Calculated properties

Within r2SCAN meta-GGA, Ba$_{8}$La$_{15}$TiO$_{32}$ (C2/m) is found to have a formation energy of -3.37 eV per atom.